DFT results

| Crystal | Space group | System | Method | Remark | Result |
|---|---|---|---|---|---|
| Si2 Ti1 | Cmcm | vacancy-mediated lanthanum diffusion, substituting for Si, with an Si vacancy partner, cell setting a < c < b | PBEsol on r²SCAN geometries | not checked against measurements | solute-vacancy binding energy (positive if they attract) 2.48 eV |
| cuprite Cu₂O | - | substitutional zinc on the copper site complexed with substitutional chlorine on the oxygen site, charge 0, atom: Cl with 5 Cu at 2.18 to 2.71 Å, part of the defect | PBEsol ΔSCF on r²SCAN geometries | such values missed their lab check, which had only other elements; less sure, as charge may have moved towards the hole | core-level Cl 2p binding-energy shift (relative to Cl on O's site at charge +1) -3.11 eV |
| Si2 Zr1 | Cmcm | missing zirconium atom complexed with the carbon interstitial | PBEsol + defect scattering theory | not checked against measurements | residual resistivity in the dilute limit (averaged over directions) 76.3 μΩ cm per at.% |
| regular Si-Si bond near the interface of SiO₂ on relaxed Si₀.₅Ge₀.₅(001) | - | 0.7 Å into the Si0.5Ge0.5 from interface 2, total charge 0, reaction: Si-Si + H2O → Si-OH + H-Si | r²SCAN + harmonic transition-state theory | one path at one site in one model; only H's modes are counted; no tunnelling; not checked against measurements | kinetic isotope effect on the forward rate, hydrogen over deuterium (at 125 °C) 5.7; kinetic isotope effect on the forward rate, hydrogen over deuterium (at 400 °C) 2.9; kinetic isotope effect on the reverse rate, hydrogen over deuterium (at 125 °C) 2.3; kinetic isotope effect on the reverse rate, hydrogen over deuterium (at 400 °C) 1.8 |